{"compound": "ScInTe3", "space_group": "P2_1/m", "method": "PET-MAD-S 1.6+D3(BJ) (machine-learned potential)", "bulk modulus B [GPa]": 28}